DFT results

clean (110) surface of molybdenum, surface Mo atom (bonded to 10 Mo, and to Cl and Hf of the adsorbate; 0.1 Å above the adsorbate-free surface's top heavy atom; one of 4 alike) beside intact adsorbed HfCl4, θ = 0.89 nm⁻²
functional: r2SCAN+rVV10
lower end of the Mo–Mo bond-length range: 2.70 Å
maximum Mo–Mo bond length: 3.23 Å
interatomic distance of the Mo-Cl bond (substrate to adsorbate): 2.55 Å
interatomic distance of the Mo-Hf bond (substrate to adsorbate): 2.81 Å